- ordered Na0.5Li0.5O (Cmmm, No. 65): DFT-LDA (remark: doubtful: it includes the strain energy of another functional's geometry) mixing energy relative to LiO and NaO in the P42/mnm structure 15.69 meV atom⁻¹